First-principles data

* ScNi6B4 (I-42m): r²SCAN DOS(EF) 0.45 per eV per atom